Calculated properties

Al7BN8 (Cm), Sb on Al's site, an ordered alloy, on the 4b site with 4 N neighbours at a mean 1.90 Å; r2SCAN with HSE06 band edges (remark: a charge may not be stable; the carriers may be the host's own); q_min (lowest stable charge state) -3 e
Al,Ta:Hf0.5Zr0.5O2, orthorhombic Pbcn, 3.12% Al + 3.12% Ta on cation sites, 0 GPa, Hf15Zr15AlTaO64 quasirandom supercell, single configuration; r2SCAN+rVV10; average effective coordination number of Al 5.9; mean bond length around Al 1.954 Å; average effective coordination number of Hf 5.8; mean bond length around Hf 2.078 Å; average effective coordination number of Zr 5.8; mean bond length around Zr 2.095 Å
bare Ru(0001) versus methylated amorphous SiO2 (SiOCH model) with 2.8 Si-CH3 per nm² and 1.4 OH per nm², initial uptake of bis(ethylcyclopentadienyl)ruthenium after the inhibitor benzaldehyde (100 Pa; a full layer wherever it stays), 10 Pa precursor partial pressure; transition-state theory on rev-vdW-DF2//r2SCAN+rVV10 (no better than guessing on published processes) (remark: this method missed its lab check on sticking probabilities; first steps on ideal surfaces, not a film's selectivity; one patch of a glass that a learned potential made; the slab may have a lower form; this approach missed its lab check on selectivity; uptake on Ru(0001) is rough; uptake on SiOCH is rough); log10 of the uptake selectivity for Ru(0001) over SiOCH (ratio of rates) at 250 °C 2.3; log10 of the uptake selectivity for Ru(0001) over SiOCH (ratio of rates) at 350 °C 1.2
initially clean amorphous HfO2 with 5.0 O atoms per nm² each replaced by 2 Br, 1.20 nm² surface cell; r2SCAN+rVV10 (remark: a rebuilt layer, which a real surface needn't reach; one patch of a glass that a learned potential made); avg. Bader partial charge prior to modification, surface Hf binding 1 added Br 2.68 e; mean atoms-in-molecules (AIM) Bader charge after the modification for surface Hf having 1 added Br in its coordination shell 2.66 e; mean Hf–O back-bond length before modification, for back bonds that stay intact, surface Hf bonded to 1 of the added Br 2.156 Å; post-modification average Hf–O back-bond distance (unbroken bonds) at surface Hf sites with 1 added Br 2.110 Å
amorphous SiO2 with 4.1 OH per nm², reaction [C7H17NO2Si]H* + MoO2Cl2 → [C7H17NO2Si]MoO2Cl* + HCl at a full inhibitor layer of (3-aminopropyl)triethoxysilane (bound by APTES + H* → SiC7H18NO2* + C2H6O; 1.4 per nm²), less one molecule per cell,, 1.45 nm² cell, gas at 10 Pa; transition-state theory on r2SCAN+rVV10 (remark: not checked against measurements; one patch of a glass that a learned potential made; the slab has a lower form; with estimated vibrations); log10 of the first-order rate constant for desorption of the gaseous product in s⁻¹ at 400 °C 13.1; log10 of the reactive uptake coefficient at 400 °C -5.0
reaction cyclo[C(CH2CH3)CH2CH2CHCH]* → EtCpH* + H* on Ru(0001), EtCpH: 1-ethylcyclopentadiene; harmonic transition-state theory on RPBE//rev-vdW-DF2; 200 °C forward rate constant, log10(k/s⁻¹) 9.8; 300 °C forward rate constant, log10(k/s⁻¹) 10.5; 400 °C forward rate constant, log10(k/s⁻¹) 11.0; base-10 logarithm of the per-site reverse rate constant in s⁻¹ at 300 °C and unit coverages 6.5
uncovered (111) face of iridium, I atom (bonded to 3 Ir of the surface) of reacted HfI4 (split into HfI3 (on Ir) and I (on Ir)), 0.98 nm⁻² coverage; RPBE ΔSCF on r2SCAN+rVV10 geometries (remark: not checked against measurements; other products may be lower); chemical shift of the iodine 3d5/2 binding energy relative to iodine bonded to hafnium in HfI4 vapour, corrected by adding the work function of the adsorbate-free surface -1.00 eV
clean AlN(10-10) surface with an adsorbed Ti_4 cluster, unreacted adsorbed state; HSE06+D3(BJ)//r2SCAN+rVV10 (remark: the same calculation in r2SCAN+rVV10 missed its lab check; the program warned about an electronic state; the flat form isn't level); energy of the heaped or upright form less the flat-lying form 2.00 eV
InGaZnO4 (P2/m), Li on Zn's site next to Zn on Ga's site, with its cations ordered, in its lowest form at each charge; r2SCAN (remark: not checked against measurements); lowest eigenvalue of the elastic dipole tensor in charge state 0 (positive for lattice expansion) 1.5 eV; intermediate principal elastic dipole component, charge 0 (sign convention: positive = expansive) 3.9 eV; highest principal component of the elastic dipole tensor, P_max (charge state 0, positive for expansion of the host) 12.2 eV
Nb + Hf system (two neutral atoms in free space), lowest-energy state found, μ > 0 for Hf(δ+) polarity; scalar-relativistic r2SCAN; electric dipole moment μ(r = 1.4 Å) -0.01 D; electric dipole moment μ(r = 1.5 Å) 0.21 D; electric dipole moment μ(r = 1.6 Å) 0.38 D; electric dipole moment μ(r = 1.8 Å) -1.45 D; electric dipole moment μ(r = 2 Å) -1.25 D; electric dipole moment μ(r = 2.2 Å) -1.21 D
hydroxylated monoclinic ZrO2(-111), with 4.5 bridging OH per nm², surface O atom (bonded to 2 H and Zr; donating an H bond to S; 0.5 Å above the adsorbate-free surface's top heavy atom) beside reacted HexSH (split into C6H13S (on Zr) and H (on O)), coverage 0.75 per nm²; HSE06 ΔSCF on r2SCAN+rVV10 geometries (remark: its lab check passed, but had no case like this; other products may be lower); BE(O 1s) relative to E_vac of the surface prior to adsorption (single-line experimental calibration) 537.92 eV; O 1s binding energy shift relative to the substrate peak 3.29 eV
tetragonal (P42/nmc) Hf0.5Zr0.5O2 with Sr on 6.25% of the cation sites and compensating vacancies on 3.12% of the O sites, clamped to the polar phase's (001) plane at 0% biaxial strain, in its own lowest orientation, one quasi-random Hf15Zr15Sr2O62 cell; LDA (remark: the same calculation in r2SCAN+rVV10 missed its lab check; the tetragonal cell is distorted, and is tetragonal only on average); mean static dielectric constant at fixed strain 30.5; static εzz at fixed strain, z along the film normal and the fourfold axis normal to z 33.6; lowest principal static dielectric constant at constant strain 25.8; middle principal static relative permittivity at fixed strain 29.0; highest principal component of the static clamped-strain permittivity 36.6
gas-phase dissociative electron attachment e⁻ + HfMeCl → HfCl + CH3⁻; B2GP-PLYP-D3(BJ)//ωB97X-D3(BJ) (remark: not checked against measurements; spin-contaminated); 0 K thermochemical threshold energy 3.11 eV
H/Si(100)-(2×1) at one H per dimer atom, reaction Si-H* + EtOH → Si-OEt* + H2 (EtOH = ethanol), 1.18 nm² supercell; HSE06-D3(BJ)//r2SCAN+rVV10 (remark: not checked against measurements); final-state energy with products adsorbed, relative to reactants at infinite separation -0.79 eV; net reaction energy with reactants and products at infinite separation -0.71 eV; energy cost of desorbing the volatile by-product 0.08 eV
w-AlN:Sc with Sc at 27.1% of cation sites, (0001) film, -1% epitaxial strain, one Al35Sc13N48 SQS supercell; LDA (remark: the same calculation in r2SCAN+rVV10 missed its lab check); kt² 14.6 %
gas-phase ion-pair formation e⁻ + Ta(NtBu)H3 → TaH3⁻ + NtBu⁺ (rearranged) + e⁻; r2SCAN-D4//ωB97X-D3(BJ) (remark: not checked against measurements); 0 K thermochemical threshold energy 11.42 eV
Ti2N (P4_2/mnm, No. 136), O(i) diffusion, highest TS for [001] diffusion, O–Ti coordination number 4; r2SCAN; energy ħω of the lower of the two O modes transverse to the diffusion path (frozen lattice) 66 meV; higher O vibrational frequency ħω normal to the jump path in a rigid host lattice 66 meV
the 180° domain wall on (10-10) in wurtzite Zn0.750Be0.250O, the zigzag inversion boundary IDB*, one random arrangement of 216 sites; r2SCAN+rVV10 (remark: not checked against measurements); γDW 179 mJ/m²; mean Eb for domain wall motion by one step, wall kept flat 278 mJ/m²
Pca2₁ HfO2 with 6.25% Ti on the cation sites, (001) film, -2% epitaxial strain, one Hf30Ti2O64 SQS supercell; r2SCAN+rVV10; V per cation 31.93 Å³; average polar anion displacement relative to the fluorite structure 0.302 Å; (σxx + σyy)/2 with z along the plane normal, tensile positive -10.4 GPa
clean (110) facet of Mo, reaction Mo(MeCp)(CO)2(NO) → O* + C8H7MoNO2* (Mo(MeCp)(CO)2(NO) = dicarbonyl(methylcyclopentadienyl)(nitrosyl)molybdenum) at a full inhibitor layer of acetic acid (bound by AcOH → C2H3O* + O* + ½ H2; 3.9 per nm²), 1.54 nm² supercell, gas pressure 10 Pa; transition-state theory on rev-vdW-DF2//r2SCAN+rVV10 (remark: not checked against measurements; from a constrained structure, not a true saddle; with estimated vibrations); log10 of the rate constant of the reverse reaction in s⁻¹ at 250 °C -9.9; log10 of the reactive uptake coefficient at 250 °C 0.0
one Pb atom on suspended single-layer 1H-MoS2 with a pair of neighbouring V_S in the upper face; r2SCAN+rVV10 (remark: this method missed its lab check); E_ads at the most favorable site, referenced to the isolated atom, positive for binding 3.34 eV; energy at the top of the pass-through barrier, relative to the atom far from the sheet 2.99 eV; formation energy at the most stable site, referenced to bulk Pb -0.24 eV; energy relative to bulk Pb at the transition state for passing through 6.09 eV; energy of the lowest-energy site referenced to the adatom on the pristine sheet -2.23 eV; transition-state energy of through-layer migration, adatom on the pristine layer as reference 4.10 eV
fluorite-type CoSi2, point defect Ag(Co); PBEsol (remark: not checked against measurements); diagonal component of the isotropic elastic dipole tensor, P11 = P22 = P33 (positive for lattice expansion) 13.8 eV
abstraction SiH3N(CH3)2(g) + OH(g) → SiH2N(CH3)2(g) + H2O(g); ωB97X-D3(BJ); activation entropy at 298 K and 1 bar relative to the separated reactants on the doublet surface -126.3 J/(mol K); zero-point energy of the doublet transition state relative to the separated reactants 3.8 kJ/mol
hexagonal La2O3 (P-3m1), interstitial Ti; HSE06 (remark: a lower state may be missing; a further charge may be stable; this method missed its lab check); upper limit of the stable charge-state range 4 e; q_min (lowest stable charge state) -2 e